compound  symmetry  functional  site-projected magnetic moment of Ce [Bohr magnetons]  site-projected magnetic moment of Ti [Bohr magnetons]
Na2CeTiCl8  P2/m  r²SCAN+U+rVV10  1.00  0.82